DFT results

Q: What does r2SCAN meta-GGA give for a free-standing wire, 0.87 nm across and running along [100], of PtAl in P213, cubic (20-atom Al10Pt10 repeat unit, axial transport at 300 K, atomic-sphere projection)?
A: The ballistic conductance fraction at undercoordinated sites is 87.0 %.

Task: estimate the r2SCAN meta-GGA result for an O atom (bonded to 3 In and 1 Zn; 3.07 Å from the defect) at interstitial H (charge -1; as H on metal; nearest metals In at 1.9 Å, In at 1.9 Å, In at 3.1 Å, Zn at 3.1 Å and Zn at 3.2 Å) in indium zinc oxide (amorphous, 1 In per 2 Zn) (remark: such values missed their lab check; a learned potential made the glass; usually not the lowest form at this charge).
Answer: nuclear quadrupole coupling constant C_Q of ¹⁷O 1.72 MHz and electric-field-gradient (EFG) asymmetry η 0.47

Task: estimate the r²SCAN+rVV10 result for coherently strained Co on Ir(110) (remark: this method missed its lab check on wetting; the reference is hcp Co, though this method puts fcc lower).
Answer: ΔE per atom for adding monolayer 1 from unstrained bulk metal (< 0 for wetting) -0.54 eV, incremental formation energy per atom of layer 2 vs. unstrained bulk metal 0.33 eV and first-monolayer wetting energy per unit area relative to the bulk metal (negative = wetting) -0.84 J/m^2

Q: What does HSE06-D3(BJ)//r²SCAN+rVV10 give for the etch step PF3(g) → F (on 1 Ti) + PF2 (on 1 O and 1 Ti) (PF3 breaking its P-F bond) on adsorbate-free anatase TiO2(101) (lateral cell size: 1.16 nm²) (remark: not checked against measurements)?
A: The initial-state adsorption energy Ead (negative for binding) is -0.51 eV and the relative energy of the product (separated reactants = 0) is -1.16 eV.

Q: What does r²SCAN+rVV10 give for the reaction Ti-O + H2O → Ti-OH + H-O of one molecule with one Ti-O bond in SrTiO3 in the amorphous state (one scissile bond (1.76 Å, chosen for a low TS), attacked Ti center bound to 5 O, leaving-group O to 1 Ti and 2 Sr at 96° and 141° to the scissile bond) (remark: a learned potential made the glass; other bonds change too; the attacked bond doesn't fully break)?
A: The ΔZPE‡ relative to the separated gas molecule and glass host is 0.00 eV and the ZPE correction to ΔE_rxn (relative to the separated gas molecule and glass) is 0.11 eV.

Task: estimate the r2SCAN meta-GGA result for an In atom (bonded to 5 O; 3.36 Å from the defect) at interstitial H (charge -1; as a hydroxyl; nearest metals Zn at 2.4 Å, Zn at 2.6 Å, In at 2.8 Å, Zn at 3.2 Å and In at 3.3 Å) in amorphous InGaZnO4 of low density (5.53 g/cm³) (remark: such values missed their lab check, which had only other elements; a learned potential made the glass; metals trap two of the electrons, and in HSE06 such forms are almost never as stable as charge +1).
Answer: ¹¹⁵In quadrupolar coupling constant C_Q 361 MHz and electric-field-gradient (EFG) asymmetry η 0.39

Q: What does PBEsol on HSE06 geometries give for B on Si's site next to C on O's site in alpha-quartz SiO2 in P3221 (charge 0, spin 1/2, about C1 symmetry, nucleus: O with 1 B at 1.36 Å and 1 Si at 1.62 Å, 2.55 Å from the atom with the most spin)?
A: The ¹⁷O A_iso is -7.57 MHz, the A_dip(¹⁷O) (A∥ = A_iso + 2A_dip) is -3.79 MHz, the e²qQ/h for ¹⁷O is -4.97 MHz and the Voronoi spin population of the atom is 0.022 electrons.

Q: What does r²SCAN+rVV10 give for BaO with the sodium chloride structure (stress-free, space group Fm-3m, pseudocubic axes a ≤ b ≤ c)?
A: The unit cell parameter a is 5.521 Å, the cell length b is 5.521 Å, the lattice parameter c is 5.521 Å and the V_cell/Z is 42.08 Å³.